Calculated properties

r2SCAN meta-GGA gives CaCoF4 (C2/c) a largest spin moment on one atom of 2.770 μB.
GGA-PBEsol gives VSe (Cmcm) (+1% biaxial strain in the (001) plane) a largest spin moment on one atom of 1.972 μB, an energy relative to the unstrained cell of 0.884 meV/atom and a mean in-plane stress, positive in tension of 0.838 GPa.
mBJ gives ScBi2FeO6 (scandium bismuth iron oxide) (#146) a largest spin moment on one atom of 4.118 μB.
PBE+U predicts that intermetallic GdCuAl2 (#166) has a largest spin moment on one atom of 7.060 μB.
GGA-PBEsol predicts that WHfEuLiO6 (#216) has a largest spin moment on one atom of 6.721 μB.
PBE+U predicts that Au2NiFeF7 (gold nickel iron fluoride) (#74) has a largest spin moment on one atom of 4.420 μB.
PBE0 predicts that Zn6MnO8 (zinc manganese oxide) (#225) has a largest spin moment on one atom of 2.961 μB.
GGA-PBEsol gives Cs2Cu2Cl3Br3 (Cm) a largest spin moment on one atom of 0.449 μB.